* reaction Me-amd* + HI* → HMe-amd* + I* on Rh(111), HMe-amd: N,N'-dimethylacetamidine, Me-amd: N,N'-dimethylacetamidinate: harmonic transition-state theory on RPBE//rev-vdW-DF2 log10(kf/s⁻¹) at 200 °C, per site at unit coverages 5.8, log10(kf/s⁻¹) at 300 °C, per site at unit coverages 6.8, log10(kf/s⁻¹) at 400 °C, per site at unit coverages 7.5, log10 of the backward rate constant in site⁻¹ s⁻¹ at 300 °C and unit coverages -2.0
* reaction Si(CH3)2(N(C(CH3)(NCH3))(CH3))* → Me-amd* + Si(CH3)2* on Ir(111), Me-amd: N,N'-dimethylacetamidinate: harmonic transition-state theory on r²SCAN+rVV10//rev-vdW-DF2 (remark: the same calculation in rev-vdW-DF2 missed its lab check on barriers) log10 of the rate constant of the forward reaction in s⁻¹ at 200 °C 10.0, log10 of the rate constant of the forward reaction in s⁻¹ at 300 °C 10.5, log10 of the rate constant of the forward reaction in s⁻¹ at 400 °C 10.9, log10 of the backward rate constant in site⁻¹ s⁻¹ at 300 °C and unit coverages 4.4
* reaction Mo(N(CH3)2)4* → Mo(N(CH3)2)3* + N(CH3)2* on Mo(110) precovered with 9.1 NH per nm², 1.75 nm² cell: harmonic transition-state theory on optB88-vdW//rev-vdW-DF2 (remark: the same calculation in rev-vdW-DF2 missed its lab check on clean surfaces' barriers; the layer rearranges into a higher form than its reference, and a lower one may exist; the barrier may be too high, as the path starts above the reactants' lowest state; may be too fast, as any rise to the separated fragments isn't counted) log10 of the rate constant of the forward reaction in s⁻¹ at 200 °C 5.4, log10 of the rate constant of the forward reaction in s⁻¹ at 300 °C 6.6, log10 of the rate constant of the forward reaction in s⁻¹ at 400 °C 7.5
* reaction CHC* + O* → C2* + OH* on the Ru(0001) surface: harmonic transition-state theory on optB88-vdW//rev-vdW-DF2 (remark: the same calculation in rev-vdW-DF2 missed its lab check on barriers) log10(kf/s⁻¹) at 200 °C, per site at unit coverages -8.1, log10(kf/s⁻¹) at 300 °C, per site at unit coverages -4.3, log10(kf/s⁻¹) at 400 °C, per site at unit coverages -1.6, log10 of the backward rate constant in site⁻¹ s⁻¹ at 300 °C and unit coverages 5.9
* loss of one H atom from adsorbed CH3CH to the surface, forming CH3C* and H*, on Si-terminated TaSi2(10-12): harmonic transition-state theory on RPBE//rev-vdW-DF2 log10 of the rate constant of the forward reaction in s⁻¹ at 200 °C 7.7, log10 of the rate constant of the forward reaction in s⁻¹ at 300 °C 8.7, log10 of the rate constant of the forward reaction in s⁻¹ at 400 °C 9.3, log10 of the backward rate constant in site⁻¹ s⁻¹ at 300 °C and unit coverages 7.6
* Al(C2H5)Br2(ads) → AlBr2(ads) + C2H5(ads) on mixed-terminated (Al/Sc) Al3Sc(111): harmonic transition-state theory on optB88-vdW//rev-vdW-DF2 (remark: the same calculation in rev-vdW-DF2 missed its lab check on barriers) log10 of the rate constant of the forward reaction in s⁻¹ at 200 °C 1.1, log10 of the rate constant of the forward reaction in s⁻¹ at 300 °C 3.0, log10 of the rate constant of the forward reaction in s⁻¹ at 400 °C 4.3, log10 of the backward rate constant in site⁻¹ s⁻¹ at 300 °C and unit coverages 7.2, reactive sticking coefficient at 300 °C (log10) 0.0
* the reaction TiCpCl3* + SiH3* → TiCpCl2* + SiH3Cl* on Si-terminated C54-TiSi2(111): harmonic transition-state theory on rev-vdW-DF2 (remark: this method missed its lab check on barriers; only an estimate, as no saddle converged) log10(kf/s⁻¹) at 200 °C, per site at unit coverages 7.2, log10(kf/s⁻¹) at 300 °C, per site at unit coverages 8.0, log10(kf/s⁻¹) at 400 °C, per site at unit coverages 8.5
* reaction Al(dmap)Cl2* → AlCl2* + dmap* on Al/Ni-terminated NiAl(110), dmap: 1-dimethylamino-2-propoxide: harmonic transition-state theory on rev-vdW-DF2 (remark: this method missed its lab check on barriers; an adsorbate has partly split; DFT didn't follow the whole path) log10 of the rate constant of the forward reaction in s⁻¹ at 200 °C 0.2, log10 of the rate constant of the forward reaction in s⁻¹ at 300 °C 2.5, log10 of the rate constant of the forward reaction in s⁻¹ at 400 °C 4.1
* reaction CH3C* → CH3* + C* on Si-terminated hexagonal MoSi2(10-11): harmonic transition-state theory on optB88-vdW//rev-vdW-DF2 (remark: the same calculation in rev-vdW-DF2 missed its lab check on barriers) log10 of the rate constant of the forward reaction in s⁻¹ at 200 °C -7.9, log10 of the rate constant of the forward reaction in s⁻¹ at 300 °C -4.3, log10 of the rate constant of the forward reaction in s⁻¹ at 400 °C -1.7, log10 of the backward rate constant in site⁻¹ s⁻¹ at 300 °C and unit coverages -5.7
* the reaction H2* + Cl* → HCl* + H* on Al-terminated θ-CuAl2(001): harmonic transition-state theory on r²SCAN+rVV10//rev-vdW-DF2 (remark: the same calculation in rev-vdW-DF2 missed its lab check on barriers) log10(kf/s⁻¹) at 200 °C, per site at unit coverages -4.1, log10(kf/s⁻¹) at 300 °C, per site at unit coverages -1.5, log10(kf/s⁻¹) at 400 °C, per site at unit coverages 0.2, log10 of the backward rate constant in site⁻¹ s⁻¹ at 300 °C and unit coverages 13.1